Simulation summary

HSEsol predicts that Cu2ZnBr4 (101) (#121) (14.9 Å film) has a calculated electronic band gap of 3.01 eV.
LDA predicts that aluminum-site indium (site 1 of 2) in ScAlN2 (#156) (1 in 8) (remark: doubtful: it includes the strain energy of another functional's geometry) has an energy of substitution of 3.00 eV.
r²SCAN predicts that SrCu3Ge2 (#12) has a mean density of states in a window of roughly ±0.4 eV centred on EF of 0.383 states/eV per atom.
r²SCAN gives the neutral cerium vacancy in Ce4Rh12Si (#229) (34-atom cell) a mean density of states in a window of roughly ±0.4 eV centred on EF of 0.994 states/eV per atom.
MS0 gives Sn substituting for Te in ZnTe (F-43m) (1 in 16) (remark: doubtful) a total spin magnetic moment of the cell of 0.241 Bohr magnetons and a largest single-site spin moment (m_max) of 0.047 Bohr magnetons.
r²SCAN predicts that Hf substituting for W (site 2 of 2) in W2Mo7Pt3 (Pm) (1 in 4) has a cell length a of 5.638 Å, a b lattice parameter of 3.928 Å, a c of 8.977 Å, a mean dopant–neighbour distance over the 12 closest atoms of 2.878 Å and a per-atom volume change ΔV/V0 of 1.453 %.
HSEsol gives I substituting for Cl in a sheet of TlOCl (1 in 8) (remark: doubtful) a CBM depth below vacuum of 5.86 eV.
HSE predicts that tin-site gallium (site 1 of 2) in AuAg12Sn3 (#38) (1 in 6) has an energy of substitution of 0.05 eV.
PET-OMAD-S (machine-learned potential) predicts that Ca5Mg3C16 (#69) has a formation energy from the elements of 0.27 eV per atom.
LDA gives ZrCoGa2 (001) (#63) (9.5 Å film) a mean density of states in a window of roughly ±0.2 eV centred on EF of 0.562 states/eV per atom.
vdW-DF2 gives RhIrAl4 (#123) a mean density of states in a window of roughly ±0.4 eV centred on EF of 0.332 states/eV per atom.
HSE03 gives a two-dimensional structure of HfPtS3Se (#6) (2 layers) (remark: doubtful) a valence band maximum below the vacuum level of 6.51 eV.
optPBE-vdW gives copper-site lithium (6-fold site) in Ni3Cu3S8 (#166) (1 in 6) a mean density of states in a window of roughly ±0.4 eV centred on EF of 0.637 states/eV per atom.
r2SCAN+SOC gives Sc6PtTe2 (10-10) (#189) (6.7 Å film) a work function φ of 3.32 eV.
GGA-PBEsol gives Ag substituting for Zn in ilmenite-type ZnTiO3 (R-3) (1 in 8) a total spin magnetic moment of the cell of 1 Bohr magnetons and a largest single-site spin moment (m_max) of 0.415 Bohr magnetons.
GGA-PBEsol gives antimony-site tin (site 5 of 5) in Ga7As2Sb5 (#8) (1 in 15) an energy of substitution of 0.59 eV.
GGA-PBEsol gives LaAu2ZnAl (F222) a Debye temperature derived from elastic moduli of 139.7 K.
r2SCAN+rVV10 gives Pt2Se3Te (#10) a cell length a of 6.600 Å, a b lattice parameter of 3.815 Å and a c of 10.49 Å.
SG4 predicts that Ga4AsP2Bi (P-42m) has a volume of 23.1 Å3/atom.
GGA-PBEsol predicts that TaW3Mo4 (#10) has a mean density of states in a window of roughly ±0.4 eV centred on EF of 0.501 states/eV per atom, a VRH shear modulus G of 134.1 GPa, a VRH Young's modulus of 348.2 GPa, a highest Gamma-point phonon wavenumber of the calculated cell of 263.9 1/cm, a Poisson's ratio (Voigt–Reuss–Hill average) of 0.298 and a longitudinal wave speed cL in a polycrystal of 5.623 km s⁻¹.
GGA-PBEsol predicts that titanium-site bismuth in a sheet of TiS2 (1 in 12) has a cell length a of 3.408 Å, a z_max − z_min of the atomic positions of 2.951 Å, a mean dopant–neighbour distance over the 6 closest atoms of 2.689 Å and a relative change in area per atom of 3.439 %.
r²SCAN gives selenium-site iodine in Hf5Se4 (#87) (1 in 12) a mean density of states in a window of roughly ±0.4 eV centred on EF of 0.443 states/eV per atom.
r²SCAN predicts that S substituting for Cl in CaYO2Cl (C2/m) (1 in 6) has a calculated largest eigenvalue gap in the neighborhood of the Fermi level of 3.966 eV and a calculated energy of the lowest unoccupied state relative to the highest occupied state of 0.594 eV.
GGA-PBEsol predicts that the (100) surface of Zr3As2 (Pnma) (10.5 Å film) has a work function φ of 3.82 eV.